Computed values

a learned potential gives Li5GaGe2O8 in Cc (pair: Ga Li) a cost of the cheapest exchange of two atoms by a learned potential, in cells that it relaxed and DFT didn't of 0.60 eV and a height of the lowest other order in the smallest cells, or in any if it lies clearly below the crystal, by a learned potential, in cells that it relaxed and DFT didn't of 2 meV per atom.
a learned potential gives the Tb-Mg-Ag compound TbMgAg in #189 (pair: Ag Mg) a cost of the cheapest exchange of two atoms by a learned potential, in cells that it relaxed and DFT didn't of 0.88 eV and a height of the lowest other order in the smallest cells, or in any if it lies clearly below the crystal, by a learned potential, in cells that it relaxed and DFT didn't of 76 meV per atom.